Simulation summary

* TiYAs (space group I4/mmm): DFT (r2SCAN) (remark: With all its spins parallel, the crystal lies 28 meV per spin above this order in r2SCAN, which is far more than in the model. So its spins don't follow the model, and none of these values can be relied on) mean spins with what they induce (Ti) 1.45 μB